Relaxed structures from a DFT study of these cases:
- interstitial N in Ti5Si3 (P63/mcm)
- a neutral Si vacancy in Ti5Si3 (P63/mcm)
- N trapped at a vacancy of Si in Ti5Si3 (P63/mcm); N next to 4 Ti
- a neutral Ti vacancy in Ti5Si3 (P63/mcm); the lowest of the inequivalent Ti sites
- N trapped at a vacancy of Ti in Ti5Si3 (P63/mcm); the lowest of the inequivalent Ti sites, N next to 5 Ti
- N migration by the interstitial mechanism in Ti5Si3 (P63/mcm)

They can include metastable forms, forms that only their symmetry keeps from distorting, and reference structures, such as a clean host or a free molecule. Many lattices were held, and may come from another functional. Learned potentials proposed many of the starting structures, and made any amorphous part.

A supercell (1 N, 54 Si and 90 Ti atoms), relaxed in r2SCAN:
145
Lattice="11.1739 -6.4512 0 0 -12.9025 0 0 0 -15.3383" pbc="T T T"
Ti 10.245 -17.745 -14.053
Si 8.912 -15.436 -14.089
Ti 6.525 -14.504 -14.067
Ti 1.859 -12.903 -14.053
Si 4.526 -12.902 -14.089
Ti 9.298 -12.903 -14.067
Ti 6.525 -11.302 -14.067
Si 1.468 -10.359 -14.058
Si 8.911 -10.37 -14.089
Ti 10.245 -8.061 -14.053
Ti 2.836 -7.99 -14.112
Ti 5.502 -6.451 -14.112
Si 8.237 -6.451 -14.058
Ti 2.837 -4.914 -14.112
Si 1.469 -2.544 -14.058
Si 5.208 -9.021 -14.021
Si 0.759 -6.451 -14.021
Si 5.207 -3.883 -14.021
Ti 7.467 -17.2 -12.778
Ti 11.162 -15.067 -12.778
Ti 3.718 -15.035 -12.778
Ti 3.718 -10.77 -12.778
Ti 11.161 -10.737 -12.778
Ti 7.468 -8.605 -12.778
Si 9.716 -16.829 -11.489
Si 5.989 -15.433 -11.518
Ti 8.381 -14.515 -11.512
Si 2.914 -12.903 -11.489
Ti 5.586 -12.902 -11.513
Si 10.371 -12.903 -11.518
Ti 0.931 -11.288 -11.501
Ti 8.381 -11.288 -11.513
Si 5.987 -10.37 -11.518
Si 2.267 -8.976 -11.527
Si 9.717 -8.975 -11.489
Ti 4.654 -8.061 -11.502
Ti 1.863 -6.451 -11.501
Si 6.64 -6.452 -11.527
Ti 9.31 -6.451 -11.501
Ti 4.655 -4.839 -11.501
Si 2.266 -3.925 -11.526
Ti 0.931 -1.612 -11.502
Ti 3.724 -10.747 -10.227
Ti 0.005 -8.599 -10.227
Ti 7.445 -8.599 -10.227
Ti 0.004 -4.303 -10.227
Ti 7.445 -4.303 -10.227
Ti 3.725 -2.155 -10.227
Si 8.91 -15.432 -8.954
Ti 6.517 -14.517 -8.95
Si 4.531 -12.902 -8.954
Ti 9.314 -12.903 -8.95
Ti 6.518 -11.289 -8.95
Si 8.908 -10.375 -8.954
Ti 10.243 -17.741 -8.941
Ti 1.864 -12.903 -8.941
Si 1.459 -10.375 -8.946
Si 5.183 -8.978 -8.947
Ti 2.792 -8.067 -8.948
Ti 10.242 -8.066 -8.941
Si 0.809 -6.451 -8.947
Ti 5.59 -6.452 -8.948
Si 8.256 -6.451 -8.947
Ti 2.793 -4.837 -8.948
Si 5.182 -3.926 -8.947
Si 1.46 -2.529 -8.947
Ti 3.725 -10.752 -7.669
Ti 0.001 -8.601 -7.67
Ti 7.45 -8.602 -7.669
Ti 0 -4.301 -7.67
Ti 7.449 -4.301 -7.67
Ti 3.725 -2.15 -7.67
Si 9.714 -16.825 -6.386
Si 5.991 -15.43 -6.393
Ti 8.381 -14.516 -6.398
Si 2.919 -12.903 -6.385
Ti 5.585 -12.902 -6.398
Si 10.367 -12.903 -6.393
Ti 0.932 -11.288 -6.389
Ti 8.381 -11.288 -6.398
Si 5.989 -10.374 -6.393
Si 2.267 -8.976 -6.392
Si 9.715 -8.979 -6.385
Ti 4.657 -8.065 -6.391
Ti 1.859 -6.451 -6.391
Si 6.64 -6.452 -6.392
Ti 9.309 -6.451 -6.389
Ti 4.657 -4.835 -6.391
Si 2.266 -3.925 -6.392
Ti 0.932 -1.613 -6.389
Ti 3.724 -10.747 -5.112
Ti 0.004 -8.599 -5.112
Ti 7.445 -8.599 -5.112
Ti 0.004 -4.304 -5.112
Ti 7.445 -4.303 -5.112
Ti 3.725 -2.155 -5.112
Si 8.907 -15.427 -3.85
Si 4.536 -12.902 -3.85
Si 8.906 -10.379 -3.85
Ti 10.243 -17.741 -3.827
Ti 6.518 -14.517 -3.838
Ti 1.864 -12.903 -3.826
Ti 9.313 -12.903 -3.838
Ti 6.519 -11.29 -3.837
Si 1.461 -10.372 -3.821
Si 5.183 -8.978 -3.813
Ti 2.794 -8.064 -3.838
Ti 10.242 -8.066 -3.826
Si 0.809 -6.451 -3.813
Ti 5.586 -6.452 -3.838
Si 8.252 -6.451 -3.821
Ti 2.795 -4.841 -3.837
Si 5.182 -3.926 -3.812
Si 1.462 -2.532 -3.821
Ti 7.461 -17.189 -2.561
Ti 11.156 -15.056 -2.561
Ti 3.731 -15.035 -2.561
Ti 3.731 -10.771 -2.561
Ti 11.156 -10.749 -2.561
Ti 7.462 -8.616 -2.561
Si 9.711 -16.82 -1.25
Si 5.981 -15.446 -1.282
Ti 8.378 -14.511 -1.286
Ti 5.591 -12.902 -1.286
Si 10.386 -12.903 -1.281
Ti 0.924 -11.301 -1.272
Ti 8.378 -11.293 -1.286
Si 5.98 -10.358 -1.281
Si 2.242 -9.02 -1.318
Si 9.713 -8.984 -1.25
Si 6.691 -6.452 -1.318
Ti 9.325 -6.451 -1.272
Si 2.241 -3.882 -1.317
Ti 0.924 -1.601 -1.272
Si 2.924 -12.903 -1.25
Ti 4.613 -7.989 -1.228
Ti 1.948 -6.451 -1.228
Ti 4.613 -4.913 -1.228
Ti 3.725 -10.725 0
Ti 0.024 -8.588 0
Ti 7.426 -8.588 -0.001
N 3.724 -6.452 0
Ti 0.023 -4.315 0
Ti 7.425 -4.315 0
Ti 3.725 -2.178 0

A supercell (1 N, 53 Si and 90 Ti atoms), relaxed in r2SCAN:
144
Lattice="11.1739 -6.4512 0 0 -12.9025 0 0 0 -15.3383" pbc="T T T"
Ti 7.449 -17.196 -15.337
Ti 11.167 -15.049 -15.336
Ti 2.77 -4.797 -14.171
Ti 10.242 -17.74 -14.064
Si 8.906 -15.426 -14.056
Ti 6.508 -14.523 -14.066
Ti 1.859 -12.88 -14.064
Si 4.518 -12.919 -14.101
Ti 9.323 -12.898 -14.066
Ti 6.526 -11.304 -14.068
Si 1.458 -10.362 -14.054
Si 8.929 -10.372 -14.101
Si 5.188 -8.986 -14.061
Ti 2.799 -8.06 -14.058
Ti 10.224 -8.05 -14.064
Ti 5.58 -6.455 -14.058
Si 0.817 -6.448 -14.082
Si 8.244 -6.444 -14.053
Si 5.176 -3.932 -14.082
Si 1.433 -2.482 -14.005
Ti 3.729 -15.052 -12.808
Ti 3.727 -10.762 -12.787
Ti 11.171 -10.756 -12.808
Ti 0.002 -8.587 -12.784
Ti 7.456 -8.609 -12.787
Ti 7.435 -4.296 -12.785
Si 9.71 -16.818 -11.51
Si 5.983 -15.429 -11.502
Ti 8.375 -14.506 -11.506
Si 2.914 -12.905 -11.503
Ti 5.578 -12.906 -11.519
Si 10.37 -12.897 -11.502
Ti 0.929 -11.284 -11.503
Ti 8.387 -11.284 -11.518
Si 5.993 -10.381 -11.509
Si 2.269 -8.98 -11.505
Si 9.719 -8.977 -11.503
Ti 4.661 -8.073 -11.5
Si 6.642 -6.455 -11.505
Ti 1.867 -6.45 -11.509
Ti 9.307 -6.447 -11.503
Ti 4.652 -4.842 -11.509
Si 2.264 -3.921 -11.54
Ti 0.932 -1.615 -11.497
Ti 3.726 -10.756 -10.227
Ti 0.001 -8.599 -10.226
Ti 7.452 -8.605 -10.227
Ti 0.008 -4.298 -10.231
Ti 7.446 -4.3 -10.226
Ti 3.718 -2.156 -10.231
Ti 10.24 -17.737 -8.944
Si 8.908 -15.429 -8.946
Ti 6.513 -14.521 -8.944
Ti 1.863 -12.901 -8.944
Si 4.529 -12.908 -8.947
Ti 9.319 -12.901 -8.944
Ti 6.521 -11.296 -8.945
Si 1.459 -10.374 -8.946
Si 8.914 -10.376 -8.947
Si 5.187 -8.985 -8.946
Ti 2.796 -8.066 -8.944
Ti 10.241 -8.064 -8.944
Ti 5.587 -6.455 -8.944
Si 8.254 -6.451 -8.946
Si 0.81 -6.448 -8.947
Ti 2.793 -4.837 -8.944
Si 5.179 -3.926 -8.947
Si 1.458 -2.526 -8.945
Ti 3.726 -10.757 -7.665
Ti 0.001 -8.598 -7.665
Ti 7.453 -8.605 -7.665
Ti 0.007 -4.299 -7.66
Ti 7.446 -4.3 -7.665
Ti 3.719 -2.155 -7.66
Si 9.71 -16.818 -6.381
Si 5.984 -15.429 -6.388
Ti 8.375 -14.506 -6.386
Si 2.915 -12.905 -6.387
Ti 5.579 -12.906 -6.377
Si 10.37 -12.897 -6.388
Ti 0.93 -11.284 -6.389
Ti 8.387 -11.284 -6.377
Si 5.993 -10.381 -6.383
Si 2.269 -8.98 -6.386
Si 9.719 -8.977 -6.387
Ti 4.661 -8.074 -6.393
Si 6.642 -6.455 -6.386
Ti 1.867 -6.449 -6.385
Ti 9.307 -6.447 -6.389
Ti 4.652 -4.842 -6.385
Si 2.264 -3.921 -6.354
Ti 0.933 -1.616 -6.393
Ti 3.729 -15.052 -5.084
Ti 3.727 -10.761 -5.104
Ti 11.171 -10.756 -5.084
Ti 0.003 -8.587 -5.106
Ti 7.455 -8.608 -5.104
Ti 7.435 -4.296 -5.106
Si 1.433 -2.482 -3.881
Ti 10.242 -17.74 -3.828
Si 8.906 -15.426 -3.834
Ti 6.508 -14.523 -3.825
Ti 1.86 -12.88 -3.827
Si 4.519 -12.918 -3.793
Ti 9.324 -12.898 -3.825
Ti 6.526 -11.304 -3.823
Si 1.458 -10.362 -3.837
Si 8.928 -10.372 -3.793
Si 5.188 -8.985 -3.83
Ti 2.8 -8.06 -3.835
Ti 10.224 -8.051 -3.827
Ti 5.58 -6.455 -3.835
Si 0.818 -6.448 -3.809
Si 8.245 -6.444 -3.837
Si 5.175 -3.932 -3.809
Ti 2.77 -4.796 -3.725
Ti 7.449 -17.196 -2.554
Ti 11.168 -15.049 -2.554
Ti 3.718 -10.749 -2.55
Ti 7.449 -8.595 -2.55
Ti 0.11 -4.257 -2.53
Ti 3.633 -2.224 -2.53
Si 9.711 -16.82 -1.277
Si 5.955 -15.446 -1.276
Ti 8.37 -14.498 -1.275
Si 2.925 -12.914 -1.276
Ti 5.577 -12.91 -1.276
Si 10.399 -12.88 -1.276
Ti 0.938 -11.28 -1.275
Ti 8.391 -11.285 -1.276
Si 5.988 -10.373 -1.277
Si 2.261 -8.953 -1.277
Si 9.722 -8.99 -1.276
Ti 4.653 -8.059 -1.275
Ti 9.3 -6.452 -1.275
Ti 1.889 -6.364 -1.274
Si 6.623 -6.435 -1.277
Ti 4.567 -4.818 -1.274
N 2.571 -4.454 -1.268
Ti 0.879 -1.522 -1.274
Ti 3.719 -10.748 -0.003
Ti 7.448 -8.594 -0.003
Ti 0.117 -4.256 -0.027
Ti 3.626 -2.23 -0.027

A supercell (1 N, 54 Si and 89 Ti atoms), relaxed in r2SCAN:
144
Lattice="11.1739 -6.4512 0 0 -12.9025 0 0 0 -15.3383" pbc="T T T"
Ti 0.06 -4.264 -15.319
Ti 3.664 -2.183 -15.319
Ti 10.242 -17.74 -14.055
Si 8.91 -15.432 -14.086
Ti 6.516 -14.516 -14.062
Si 4.522 -12.911 -14.067
Ti 9.314 -12.901 -14.062
Ti 6.523 -11.298 -14.074
Si 1.454 -10.375 -14.084
Si 8.921 -10.371 -14.067
Si 5.189 -8.987 -14.065
Ti 2.797 -8.072 -14.063
Ti 5.593 -6.458 -14.062
Si 0.816 -6.45 -14.059
Si 8.259 -6.446 -14.084
Ti 2.797 -4.844 -14.076
Si 5.178 -3.931 -14.059
Ti 1.836 -12.904 -14.017
Ti 10.258 -8.042 -14.017
Si 1.468 -2.542 -13.922
Ti 3.754 -15.047 -12.767
Ti 3.719 -10.757 -12.788
Ti 11.155 -10.775 -12.767
Ti 0 -8.601 -12.786
Ti 7.457 -8.599 -12.788
Ti 7.449 -4.3 -12.786
Si 9.716 -16.828 -11.507
Si 5.997 -15.431 -11.494
Ti 8.382 -14.518 -11.514
Si 2.919 -12.902 -11.496
Ti 5.592 -12.903 -11.503
Si 10.366 -12.909 -11.494
Ti 0.933 -11.286 -11.502
Ti 8.379 -11.294 -11.503
Si 5.99 -10.374 -11.513
Si 2.267 -8.978 -11.508
Si 9.714 -8.979 -11.496
Ti 4.657 -8.066 -11.508
Si 6.643 -6.452 -11.508
Ti 9.309 -6.45 -11.502
Ti 1.865 -6.447 -11.493
Ti 4.651 -4.838 -11.493
Si 2.256 -3.907 -11.533
Ti 0.928 -1.607 -11.444
Ti 3.728 -10.75 -10.226
Ti 0.003 -8.604 -10.227
Ti 7.447 -8.603 -10.226
Ti 0.003 -4.3 -10.219
Ti 7.451 -4.304 -10.227
Ti 3.723 -2.153 -10.219
Si 8.911 -15.433 -8.952
Ti 6.521 -14.514 -8.953
Ti 9.31 -12.904 -8.953
Ti 10.244 -17.742 -8.948
Ti 1.868 -12.9 -8.944
Si 4.533 -12.9 -8.948
Ti 6.517 -11.287 -8.949
Si 1.461 -10.376 -8.948
Si 8.906 -10.375 -8.948
Si 5.184 -8.978 -8.941
Ti 2.794 -8.063 -8.945
Ti 10.238 -8.067 -8.944
Ti 5.587 -6.45 -8.945
Si 8.256 -6.453 -8.948
Si 0.806 -6.449 -8.942
Ti 2.794 -4.839 -8.943
Si 5.183 -3.922 -8.942
Si 1.457 -2.523 -8.944
Ti 3.717 -15.047 -7.671
Ti 3.722 -10.755 -7.664
Ti 0.002 -8.605 -7.673
Ti 7.454 -8.601 -7.664
Ti -0.001 -4.291 -7.671
Ti 7.452 -4.303 -7.673
Si 9.709 -16.816 -6.384
Si 5.995 -15.423 -6.423
Ti 8.375 -14.505 -6.399
Si 2.911 -12.899 -6.358
Ti 5.586 -12.901 -6.394
Si 10.36 -12.903 -6.423
Ti 0.924 -11.284 -6.399
Ti 8.38 -11.287 -6.394
Si 5.991 -10.376 -6.395
Si 2.263 -8.98 -6.377
Si 9.716 -8.97 -6.358
Ti 4.657 -8.065 -6.381
Ti 1.864 -6.446 -6.391
Si 6.646 -6.45 -6.377
Ti 9.311 -6.441 -6.399
Ti 4.651 -4.836 -6.391
Si 2.255 -3.905 -6.354
Ti 0.926 -1.603 -6.448
Ti 7.428 -17.18 -5.121
Ti 3.769 -15.056 -5.126
Ti 11.165 -15.022 -5.121
Ti 3.738 -10.75 -5.11
Ti 11.155 -10.792 -5.126
Ti 7.442 -8.612 -5.11
Si 1.481 -2.564 -3.993
Si 1.483 -10.319 -3.867
Si 8.195 -6.443 -3.867
Ti 10.25 -17.753 -3.834
Si 8.903 -15.419 -3.845
Ti 6.508 -14.507 -3.849
Ti 1.71 -12.907 -3.752
Si 4.5 -12.908 -3.837
Ti 9.311 -12.889 -3.849
Ti 6.527 -11.304 -3.831
Si 8.929 -10.351 -3.837
Si 5.194 -8.995 -3.796
Ti 2.807 -8.051 -3.83
Ti 10.323 -7.934 -3.752
Ti 5.57 -6.456 -3.83
Si 0.808 -6.45 -3.8
Ti 2.799 -4.847 -3.81
Si 5.182 -3.924 -3.8
N 11.102 -19.229 -2.669
Ti 7.472 -17.2 -2.56
Ti 11.16 -15.071 -2.56
Ti 3.694 -10.793 -2.55
Ti 7.501 -8.595 -2.55
Ti 0.055 -4.245 -2.572
Ti 3.649 -2.17 -2.572
Si 5.957 -15.432 -1.299
Ti 8.354 -14.469 -1.286
Ti 5.577 -12.899 -1.279
Si 10.386 -12.875 -1.299
Ti 0.849 -11.388 -1.346
Ti 8.383 -11.28 -1.279
Si 5.986 -10.368 -1.297
Si 2.249 -9.025 -1.283
Ti 4.654 -8.06 -1.271
Ti 1.877 -6.491 -1.271
Si 6.692 -6.46 -1.282
Ti 9.439 -6.429 -1.346
Ti 4.683 -4.871 -1.271
Si 2.316 -4.011 -1.278
Si 9.672 -16.753 -1.233
Si 2.91 -12.953 -1.247
Si 9.763 -8.996 -1.246
Ti 3.723 -10.77 -0.002
Ti 0.006 -8.582 0
Ti 7.466 -8.608 -0.002
Ti 7.43 -4.296 0
